Computed values

compound & symmetry & system & functional & remark & formation energy [eV/atom] & measured \\
\hline
MgLi$_2$SiS$_2$Se$_2$ & C2, no. 5 & - & PBEsol & - & -1.06 & - \\
Ta$_6$Zr$_6$PdPt$_3$ & R3, no. 146 & - & MACE-MPA-0 (machine-learned potential) & - & -0.36 & - \\
ScMn$_3$Cu$_{12}$ & P4/mmm, no. 123 & - & PBEsol & not the ground state & 0.12 & - \\
La$_5$Pb$_4$ & C2/m, no. 12 & - & HSE06 & doubtful: it includes the strain energy of another functional's geometry & -0.76 & La5Pb4 (Pnma): formation enthalpy -621.4 kJ/mol (direct isoperibol calorimetry) \\
ordered ScTa$_{0.5}$Nb$_{0.5}$O$_4$ & P2, no. 3 & - & r²SCAN & - & -3.46 & - \\
ordered Pt$_2$AuSe$_{1.5}$S$_{1.5}$ & P3m1, no. 156 & - & AM05 & doubtful: it includes the strain energy of another functional's geometry & -0.23 & - \\
Zr3NbMg2C2 & P-3m1 & P3m1 order with 0% unlike pairs & r2SCAN+SOC & - & -0.50 & - \\
InSeBr & P63mc & - & PET-OMat-S+D3(BJ) (machine-learned potential) & - & -0.79 & - \\